DFT results

HSE06 predicts that WMoPt2 in I4/mmm (on the lattice of WMoRh2) has a DOS near EF (about ±0.2 eV) of 0.590 states/eV per atom and an average Fermi velocity of 4.530 10⁵ m/s.
LDA predicts that NbW3 in P4/mmm has a DOS near EF (about ±0.2 eV) of 0.387 states/eV per atom and an average Fermi velocity of 8.188 10⁵ m/s.
PBEsol gives rhombohedral sodium mercury fluoride Na3HgF6 in R3 (at 4 GPa) (remark: doubtful: the average over energy may be far from the value at the Fermi level itself, and can even change the other way) a DOS near EF (about ±0.2 eV) of 1.001 states/eV per atom.
PBEsol gives Sc2CoIn in P4/mmm (-0.5% biaxial strain in the (100) plane) a DOS near EF (about ±0.2 eV) of 0.507 states/eV per atom, an average Fermi velocity of 4.263 10⁵ m/s, a spin polarisation of the electronic states near the Fermi level of 5.85 % and a highest spin moment of any atom of 0.789 Bohr magnetons.
vdW-DF2 predicts that trigonal lutetium manganese antimonide LuMn2Sb2 in P-3m1 has a DOS near EF (about ±0.2 eV) of 0.894 states/eV per atom and a highest spin moment of any atom of 3.601 Bohr magnetons.
HSE06 predicts that trigonal Fe-Al compound Fe2Al3 in P-3m1 (on the lattice of Fe2Ga3) has a DOS near EF (about ±0.2 eV) of 0.188 states/eV per atom, a spin polarisation of the electronic states near the Fermi level of -15.24 % and a highest spin moment of any atom of 2.769 Bohr magnetons.
optB88-vdW gives hexagonal Ti-Pd-In compound TiPdIn in P63/mmc (on the lattice of TiPdAl) a DOS near EF (about ±0.2 eV) of 0.679 states/eV per atom.
LDA predicts that V3Pb in Cmcm has a DOS near EF (about ±0.2 eV) of 1.043 states/eV per atom.
vdW-DF-cx gives tetragonal Hf-Zr-Cu compound HfZr3Cu2 in P4mm (on the lattice of HfZr3Au2) a DOS near EF (about ±0.2 eV) of 0.659 states/eV per atom.
r2SCAN+D3(BJ)+SOC gives 1T-VTe2 in P-3m1 (+6.75% shear strain between [1-100] and [11-20]) a DOS near EF (about ±0.2 eV) of 0.489 states/eV per atom, a highest spin moment of any atom of 1.608 Bohr magnetons and a magnitude of the largest atomic orbital magnetic moment of 0.025 Bohr magnetons.
HSE06 gives trigonal Ag-Cu-Al compound AgCuAl4 in P3m1 (remark: doubtful) a DOS near EF (about ±0.2 eV) of 0.241 states/eV per atom.
HSE06 predicts that trigonal tantalum niobium molybdenum carbide TaNb3Mo2C3 in P3m1 has a DOS near EF (about ±0.2 eV) of 0.317 states/eV per atom.